Simulation summary

Rh₄MnCa₂P₃ [P4̄m2] by r2SCAN → ρλ product along the least favorable axis 82.7 ×10⁻¹⁶ Ω m²